Computed values

Calculations on a surface Al atom (bonded to 9 Al, and to O of the adsorbate; 0.3 Å above the adsorbate-free surface's top heavy atom) beside intact adsorbed iPrOH on adsorbate-free Al(111) (surface coverage 0.91 nm⁻²) with r²SCAN+rVV10 yield a d_min(Al–Al) of 2.83 Å, a d_max(Al–Al) of 3.01 Å and an Al–O bond length to the adsorbate of 2.00 Å.